First-principles data

We ran rev-vdW-DF2 on Mo((CH$_{3}$)$_{3}$CN)2(N(CH$_{3}$)$_{2}$)2* → Mo((CH$_{3}$)$_{3}$CN)(N(CH$_{3}$)$_{2}$)2* + (CH$_{3}$)$_{3}$CN* on Mo(321) at an Al precoverage of 5.4 nm⁻² (in-plane cell area 1.67 nm²) (remark: this method missed its lab check on clean surfaces' barriers; the clean surface's value is doubtful) and found that its ΔE$_{a}$,app (covered − clean), with gas-phase reference states is 1.68 eV.
When the reaction Rh(EtCp)(chd)* → Rh(cyclo[C(CHCH3)CHCHCHCH])(chd)* + H* on Rh(211) precovered with 11.2 H per nm² (1.78 nm² cell, chd: 1,3-cyclohexadiene) is calculated with r2SCAN+rVV10//rev-vdW-DF2 (remark: the same calculation in rev-vdW-DF2 missed its lab check on clean surfaces' barriers; the slab's lower magnetic state isn't used; it binds differently on the clean surface), the ΔE$_{a}$,app (covered − clean), with gas-phase reference states is 0.44 eV.